compound, system, theory, remark, ΔE of ligand uptake [eV]
beta-ZrF4 (-111), "reaction Zr(NMe2)3* + F* + HNMe2(g) → Zr(NMe2)4* + HF(g) at a top Zr atom (originally bonded to 6 F), cell area 1.80 nm²", RPBE//r²SCAN+rVV10, not checked against measurements; a state may be metastable, 1.76
Si3N4(0001) (beta phase) with surface concentrations of 6.0 × 10¹⁴ F/cm² and 6.0 × 10¹⁴ NH/cm², "reaction Si* + F* + H2O(g) → Si(OH)* + HF(g) at a top Si atom (originally bonded to 3 N and 1 F), cell area 1.50 nm²", RPBE//r²SCAN+rVV10, not checked against measurements, 0.49
CdF2(111), "reaction CdBr* + F* + SiBr4(g) → CdBr2* + SiFBr3(g) at a top Cd atom (originally bonded to 7 F), 1.50 nm² cell", HSE06-D3(BJ)//r²SCAN+rVV10, not checked against measurements, -1.55
F-terminated m-HfO2(-111) (18.3 F nm⁻²), "reaction Hf(OCH3)3* + F* + CH3OH(g) → Hf(OCH3)4* + HF(g) at a top Hf atom (originally bonded to 6 F; already out on the surface, 6.3 Å from its lattice site), with surface reconstruction, 1.31 nm² surface cell", RPBE//r²SCAN+rVV10, "not checked against measurements; includes a rearrangement of the surface; the surface has many rebuilt forms, and lower ones may exist; the surface is metastable, as it has a lower form", 0.76
β-ZrF4(100) bearing one additional ZrF4 unit, "reaction Zr* + CH3CN(g) → Zr(CH3CN)* at the added Zr atom (originally bonded to 6 F), cell area 1.54 nm²", rev-vdW-DF2//r²SCAN+rVV10, not checked against measurements, -1.41
LiF(100), "reaction Li* + F* + CF3COOH(g) → Li(CF3COO)* + HF(g) at a top Li atom (originally bonded to 5 F), 1.18 nm² cell", ωB97M-V//r²SCAN+rVV10, not checked against measurements, 0.26
(10-14) MgCl2, "reaction Mg* + SMe2(g) → Mg(SMe2)* at a top Mg atom (originally bonded to 5 Cl), cell area 1.56 nm²", HSE06-D3(BJ)//r²SCAN+rVV10, not checked against measurements, -0.96
α-AlF3(01-12) carrying one AlF3 adspecies, "reaction Al(dmae)2* + F* + Hdmae(g) → Al(dmae)3* + HF(g) (dmae = 2-dimethylaminoethoxide) at the added Al atom (originally bonded to 5 F), cell area 1.92 nm²", ωB97M-V//r²SCAN+rVV10, not checked against measurements, -0.35
GaF3(01-12) at its sixfold site, "reaction Ga* + F* + C2H6(g) → Ga(C2H5)* + HF(g) at a top Ga atom (originally bonded to 6 F), 2.01 nm² cell", ωB97M-V//r²SCAN+rVV10, not checked against measurements; a state may be metastable, 0.70
(001) SnF4, "reaction Sn* + F* + CF3COOH(g) → Sn(CF3COO)* + HF(g) at a top Sn atom (originally bonded to 6 F), cell area 1.65 nm²", RPBE//r²SCAN+rVV10, not checked against measurements, 0.54
amorphous HfOF2, "reaction Hf* + CO(g) → Hf(CO)* at a top Hf atom (originally bonded to 6 F), 1.39 nm² cell", r²SCAN+rVV10, not checked against measurements; a state may be metastable; one site of one small amorphous model, -0.55
HfF4 (amorphous), "reaction Hf(NMe2)2* + F* + HNMe2(g) → Hf(NMe2)3* + HF(g) at a top Hf atom (originally bonded to 6 F), cell area 1.39 nm²", RPBE//r²SCAN+rVV10, not checked against measurements; a state may be metastable; one site of one small amorphous model, 2.15
Cl-terminated m-HfO2(-111) (9.2 Cl nm⁻²), "reaction Hf(OH)2* + Cl* + H2O(g) → Hf(OH)3* + HCl(g) at a top Hf atom (originally bonded to 4 O and 3 Cl), cell area 1.31 nm²", RPBE//r²SCAN+rVV10, not checked against measurements; a state may be metastable; includes the strain of a crowded layer; may include a rearrangement of the surface, 0.10
GaN(0001) with Cl:Ga(top) = 3:4, "reaction Ga* + Cl* + iPrOH(g) → Ga(OiPr)* + HCl(g) at a top Ga atom (originally bonded to 3 N and 2 Cl), cell area 1.05 nm²", HSE06-D3(BJ)//r²SCAN+rVV10, not checked against measurements; the polar slab has an unscreened field, 0.50
bare CaO(100), "reaction CaCl2(NH3)* + NH3(g) → CaCl2(NH3)2* at a top Ca atom (originally bonded to 5 O), 1.37 nm² cell", HSE06-D3(BJ)//r²SCAN+rVV10, not checked against measurements; a state may be metastable, -0.45
bare rutile-phase TiO2(110) slab, "reaction Ti(tfac)2* + Htfac(g) → Ti(tfac)3* + H* (on O) (tfac = trifluoroacetylacetonate) at a top Ti atom (originally bonded to 5 O), cell area 1.15 nm²", HSE06-D3(BJ)//r²SCAN+rVV10, not checked against measurements; a state may be metastable; crowded by its periodic images; sensitive to the slab's thickness, -0.58